DFT results

C₅Ta₃W₂ in R3̄m; r²SCAN; enthalpy of formation: -0.3 eV per atom